Computed values

HSE06 run on diamond-cubic Ge (Fd-3m), Ga on Ge's site next to interstitial F, in its lowest form at each charge finished: hydrostatic strain-induced shift in formation energy for charge state q = 0 at ΔV/V = -1.5% = 121 meV, hydrostatic strain-induced shift in formation energy for charge state q = 0 at ΔV/V = +1.5% = -119 meV, change in defect formation energy at -2% biaxial strain in the (001) plane, most favorable orientation, charge state 0 = 204 meV, change in defect formation energy at -1% strain under uniaxial stress along [110] for charge state 0, most favorable orientation = 19 meV
HSE06 run on monoclinic HfO2, complex formed by Ca on the Hf site and a vacancy on the O sublattice (Ca_Hf–V_O), lowest-energy configuration for each charge state (remark: the supercell may bias an open shell's anisotropy; not checked against measurements) finished: change in defect formation energy at -1.5% volumetric strain under hydrostatic deformation, charge state -1, Fermi level at the VBM = 115 meV, change in defect formation energy at +1.5% volumetric strain under hydrostatic deformation, charge state -1, Fermi level at the VBM = -101 meV, formation enthalpy change of the defect in charge state -1 with -2% equibiaxial strain in the (001) plane, Fermi energy at the valence-band edge = 196 meV, formation enthalpy change of the defect in charge state -1 with +2% equibiaxial strain in the (001) plane, Fermi energy at the valence-band edge = -212 meV, ΔEf (q = -1, EF = E_VBM) at -1% strain under uniaxial stress along [100] = 75 meV, ΔEf (q = -1, EF = E_VBM) at +1% strain under uniaxial stress along [100] = -78 meV